Calculated properties

| compound | case | functional | remark | Si IAO charge (ground state) [e] |
|---|---|---|---|---|
| SiO2 on Si(001) (model 2) | Si atom (bonded to 1 H at 1.49 Å and 3 Si at 2.27 to 2.33 Å; 1.2 Å into the Si from the interface) in a stack | hybrid DFT (HSE06) | one small model of the interface | 0.00 |